Computed values

## CaZnO2 in I41/amd
SevenNet-0 (machine-learned potential) results
C<sub>44</sub>: 40.02 GPa
polycrystalline Poisson's ratio ν (Hill average): 0.322
polycrystalline longitudinal sound velocity: 6.242 km/s
v<sub>t</sub> (polycrystal): 3.201 km/s
elastic Debye temperature θ<sub>D</sub>: 464.4 K

## tetragonal ZrV<sub>2</sub>Ru<sub>3</sub> in P4/mmm
PET-MAD-S 1.6 (machine-learned potential) results
C<sub>44</sub>: 41.30 GPa
polycrystalline Poisson's ratio ν (Hill average): 0.329
polycrystalline longitudinal sound velocity: 5.242 km/s
v<sub>t</sub> (polycrystal): 2.646 km/s
elastic Debye temperature θ<sub>D</sub>: 358.6 K

## VMo5Ge2 in P-4m2
MACE-MPA-0 (machine-learned potential) results
C<sub>44</sub>: 88.50 GPa
polycrystalline Poisson's ratio ν (Hill average): 0.317
polycrystalline longitudinal sound velocity: 6.382 km/s
v<sub>t</sub> (polycrystal): 3.304 km/s
elastic Debye temperature θ<sub>D</sub>: 446.3 K

## Au5AgSi in P4/mmm
DFT (PBEsol) results
C<sub>44</sub>: 40.47 GPa
polycrystalline Poisson's ratio ν (Hill average): 0.395
polycrystalline longitudinal sound velocity: 3.567 km/s
v<sub>t</sub> (polycrystal): 1.484 km/s
elastic Debye temperature θ<sub>D</sub>: 193.9 K

## trigonal ordered MgBeS<sub>0.5</sub>Se<sub>1.5</sub> in P3m1
PET-OMAD-S (machine-learned potential) results
C<sub>44</sub>: 11.78 GPa
polycrystalline Poisson's ratio ν (Hill average): 0.342
polycrystalline longitudinal sound velocity: 5.101 km/s
v<sub>t</sub> (polycrystal): 2.498 km/s
elastic Debye temperature θ<sub>D</sub>: 305.4 K

## LaHfN2 in R-3m
PET-OMAD-S (machine-learned potential) results
C<sub>44</sub>: 107.0 GPa
polycrystalline Poisson's ratio ν (Hill average): 0.274
polycrystalline longitudinal sound velocity: 5.447 km/s
v<sub>t</sub> (polycrystal): 3.039 km/s
elastic Debye temperature θ<sub>D</sub>: 416.9 K

## tetragonal BaCuAlSi<sub>2</sub> in I-4m2
MACE-MPA-0 (machine-learned potential) results
C<sub>44</sub>: 55.29 GPa
polycrystalline Poisson's ratio ν (Hill average): 0.223
polycrystalline longitudinal sound velocity: 4.933 km/s
v<sub>t</sub> (polycrystal): 2.944 km/s
elastic Debye temperature θ<sub>D</sub>: 356.5 K

## rhombohedral BaAgZn<sub>2</sub> in R3m
PET-OMAD-S (machine-learned potential) results
C<sub>44</sub>: 7.79 GPa
polycrystalline Poisson's ratio ν (Hill average): 0.343
polycrystalline longitudinal sound velocity: 3.109 km/s
v<sub>t</sub> (polycrystal): 1.522 km/s
elastic Debye temperature θ<sub>D</sub>: 174.9 K

## FeCu4In in F-43m
DFT (r2SCAN) results
remark: not the ground state
C<sub>44</sub>: 49.89 GPa
largest on-site spin moment: 3.289 Bohr magnetons
polycrystalline Poisson's ratio ν (Hill average): 0.346
polycrystalline longitudinal sound velocity: 4.686 km/s
v<sub>t</sub> (polycrystal): 2.274 km/s
elastic Debye temperature θ<sub>D</sub>: 319.7 K

## tetragonal Cd<sub>3</sub>SnTe<sub>4</sub> in I-42m
PET-OMat-S (machine-learned potential) results
remark: doubtful: the cell is unstable against strain in DFT
C<sub>44</sub>: 6.00 GPa
polycrystalline Poisson's ratio ν (Hill average): 0.406
polycrystalline longitudinal sound velocity: 2.805 km/s
v<sub>t</sub> (polycrystal): 1.116 km/s
elastic Debye temperature θ<sub>D</sub>: 111.0 K

## cubic AuGaSn in F-43m
DFT (r2SCAN) results
C<sub>44</sub>: 13.20 GPa
polycrystalline Poisson's ratio ν (Hill average): 0.422
polycrystalline longitudinal sound velocity: 3.156 km/s
v<sub>t</sub> (polycrystal): 1.161 km/s
elastic Debye temperature θ<sub>D</sub>: 139.8 K

## trigonal In<sub>4</sub>NAs<sub>2</sub>P in P3m1
PET-MAD-S 1.6 (machine-learned potential) results
C<sub>44</sub>: 24.64 GPa
polycrystalline Poisson's ratio ν (Hill average): 0.320
Vickers hardness H<sub>V</sub> from an empirical formula: 4.270 GPa
polycrystalline longitudinal sound velocity: 4.362 km/s
v<sub>t</sub> (polycrystal): 2.245 km/s
elastic Debye temperature θ<sub>D</sub>: 258.8 K

## rhombohedral NaCd<sub>2</sub>InBr<sub>6</sub> in R3
hybrid DFT (HSE06) results
C<sub>44</sub>: 6.79 GPa
Γ-point frequency of the computational cell's topmost phonon branch: 165.8 cm^-1
polycrystalline Poisson's ratio ν (Hill average): 0.379
polycrystalline longitudinal sound velocity: 2.776 km/s
v<sub>t</sub> (polycrystal): 1.224 km/s
elastic Debye temperature θ<sub>D</sub>: 130.6 K

## tetragonal Ga<sub>4</sub>SnSb<sub>2</sub>Te in I-42m
PET-OMAD-S (machine-learned potential) results
C<sub>44</sub>: 31.53 GPa
polycrystalline Poisson's ratio ν (Hill average): 0.275
polycrystalline longitudinal sound velocity: 3.754 km/s
v<sub>t</sub> (polycrystal): 2.091 km/s
elastic Debye temperature θ<sub>D</sub>: 225.8 K

## tetragonal AgHg<sub>2</sub>GaSe<sub>4</sub> in I-42m
DFT (PBEsol) results
C<sub>44</sub>: 22.86 GPa
polycrystalline Poisson's ratio ν (Hill average): 0.367
polycrystalline longitudinal sound velocity: 3.326 km/s
v<sub>t</sub> (polycrystal): 1.525 km/s
elastic Debye temperature θ<sub>D</sub>: 171.4 K

## MgLuCuP2 in P3m1
PET-MAD-S 1.6 (machine-learned potential) results
C<sub>44</sub>: 43.66 GPa
polycrystalline Poisson's ratio ν (Hill average): 0.234
polycrystalline longitudinal sound velocity: 4.699 km/s
v<sub>t</sub> (polycrystal): 2.768 km/s
elastic Debye temperature θ<sub>D</sub>: 346.1 K

## tetragonal LaSnN in P4/nmm
MACE-MPA-0 (machine-learned potential) results
C<sub>44</sub>: 19.86 GPa
polycrystalline Poisson's ratio ν (Hill average): 0.259

## Hf3Ge3N8 in R-3m
SevenNet-l3i5 (machine-learned potential) results
C<sub>44</sub>: 91.40 GPa
Γ-point frequency of the computational cell's topmost phonon branch: 714.0 cm^-1
polycrystalline Poisson's ratio ν (Hill average): 0.264
polycrystalline longitudinal sound velocity: 6.106 km/s
v<sub>t</sub> (polycrystal): 3.458 km/s
elastic Debye temperature θ<sub>D</sub>: 501.2 K

## Hf2RhNi in P4/mmm
PET-OMat-S (machine-learned potential) results
C<sub>44</sub>: 48.16 GPa
polycrystalline Poisson's ratio ν (Hill average): 0.437

## tetragonal ordered CdS<sub>0.25</sub>Se<sub>0.5</sub>Te<sub>0.25</sub> in I-42m
PET-OMat-S (machine-learned potential) results
C<sub>44</sub>: 21.73 GPa
polycrystalline Poisson's ratio ν (Hill average): 0.348
polycrystalline longitudinal sound velocity: 3.495 km/s
v<sub>t</sub> (polycrystal): 1.687 km/s
elastic Debye temperature θ<sub>D</sub>: 180.9 K

## tetragonal PtAuZn in I4mm
PET-OMat-S (machine-learned potential) results
C<sub>44</sub>: 50.17 GPa
polycrystalline Poisson's ratio ν (Hill average): 0.387
polycrystalline longitudinal sound velocity: 3.521 km/s
v<sub>t</sub> (polycrystal): 1.511 km/s
elastic Debye temperature θ<sub>D</sub>: 202.6 K

## trigonal Zr<sub>3</sub>WIn<sub>2</sub>C<sub>2</sub> in P3m1
PET-MAD-S 1.6 (machine-learned potential) results
C<sub>44</sub>: 81.13 GPa
polycrystalline Poisson's ratio ν (Hill average): 0.229
polycrystalline longitudinal sound velocity: 5.120 km/s
v<sub>t</sub> (polycrystal): 3.036 km/s
elastic Debye temperature θ<sub>D</sub>: 387.1 K

## tetragonal TaCo<sub>2</sub>Al in P4/mmm
PET-OMat-S (machine-learned potential) results
C<sub>44</sub>: 99.91 GPa
polycrystalline Poisson's ratio ν (Hill average): 0.314
polycrystalline longitudinal sound velocity: 5.335 km/s
v<sub>t</sub> (polycrystal): 2.778 km/s
elastic Debye temperature θ<sub>D</sub>: 394.6 K

## trigonal Zr<sub>4</sub>In<sub>2</sub>CO in P-3m1
PET-OMat-S (machine-learned potential) results
C<sub>44</sub>: 61.02 GPa
polycrystalline Poisson's ratio ν (Hill average): 0.282
polycrystalline longitudinal sound velocity: 5.040 km/s
v<sub>t</sub> (polycrystal): 2.778 km/s
elastic Debye temperature θ<sub>D</sub>: 350.9 K

## trigonal BaMgPd<sub>2</sub>Cd<sub>2</sub> in P-3m1
PET-OMAD-S (machine-learned potential) results
C<sub>44</sub>: 11.92 GPa
polycrystalline Poisson's ratio ν (Hill average): 0.430

## hexagonal Mg<sub>2</sub>BeBN<sub>3</sub> in P6<sub>3</sub>/mmc
SevenNet-0 (machine-learned potential) results
C<sub>44</sub>: 31.86 GPa
polycrystalline Poisson's ratio ν (Hill average): 0.337
polycrystalline longitudinal sound velocity: 8.622 km/s
v<sub>t</sub> (polycrystal): 4.275 km/s
elastic Debye temperature θ<sub>D</sub>: 644.7 K

## tetragonal La<sub>2</sub>AlTe in P4/mmm
hybrid DFT (HSE06) results
C<sub>44</sub>: 15.90 GPa

## tetragonal Sc<sub>6</sub>AlN<sub>7</sub> in I4/mmm
DFT (PBEsol) results
C<sub>44</sub>: 175.3 GPa
polycrystalline Poisson's ratio ν (Hill average): 0.192
polycrystalline longitudinal sound velocity: 10.04 km/s
v<sub>t</sub> (polycrystal): 6.199 km/s
elastic Debye temperature θ<sub>D</sub>: 920.8 K

## InAl5P3Sb3 in P3m1
DFT (PBEsol) results
C<sub>44</sub>: 27.23 GPa
polycrystalline Poisson's ratio ν (Hill average): 0.287
Vickers hardness H<sub>V</sub> from an empirical formula: 4.577 GPa
polycrystalline longitudinal sound velocity: 5.122 km/s
v<sub>t</sub> (polycrystal): 2.798 km/s
elastic Debye temperature θ<sub>D</sub>: 316.5 K

## tetragonal Na<sub>6</sub>S<sub>2</sub>Se in I4/mmm
PET-OMat-S (machine-learned potential) results
C<sub>44</sub>: 14.05 GPa
polycrystalline Poisson's ratio ν (Hill average): 0.248
polycrystalline longitudinal sound velocity: 4.546 km/s
v<sub>t</sub> (polycrystal): 2.632 km/s
elastic Debye temperature θ<sub>D</sub>: 298.9 K

## rhombohedral Zr<sub>2</sub>NbMoC<sub>3</sub> in R3m
SevenNet-l3i5 (machine-learned potential) results
C<sub>44</sub>: 69.55 GPa
polycrystalline Poisson's ratio ν (Hill average): 0.314
polycrystalline longitudinal sound velocity: 6.468 km/s
v<sub>t</sub> (polycrystal): 3.369 km/s
elastic Debye temperature θ<sub>D</sub>: 471.6 K

## tetragonal Ca<sub>2</sub>AuAg in P4/mmm
MACE-MPA-0 (machine-learned potential) results
C<sub>44</sub>: 21.14 GPa
polycrystalline Poisson's ratio ν (Hill average): 0.279
polycrystalline longitudinal sound velocity: 3.145 km/s
v<sub>t</sub> (polycrystal): 1.741 km/s
elastic Debye temperature θ<sub>D</sub>: 197.8 K